Calculated properties

[LDA] LiNa5C6(010) (Imm2), 6.1 Å thick: ionization potential = 4.89 eV
[r2SCAN] WHfC, (11-20)-cut slab, ~8 Å thick: density of states N(E) averaged over approximately E_F ± 0.2 eV = 0.626 states/eV per atom
[PBEsol] TiHfS2Se2 (Pm), atomically thin sheet, 1-layer-thick film (remark: doubtful: it includes the strain energy of another functional's geometry): heat of formation = -1.37 eV per atom
[PBEsol] Na4K4O2I3Cl (Amm2) (remark: doubtful: it relaxed to a cell whose proportions differ from the given one's by over 8%): effective mass of electrons = 0.33 m_e